1. ilmenite-type NiMnO3, (0001) biaxial strain, ε = +1.6%: PBEsol+U net magnetization 0.20 Bohr magnetons per atom [experiment: unstrained NiMnO3 (R-3): saturation moment per atom = 0.152 μB (0 K)]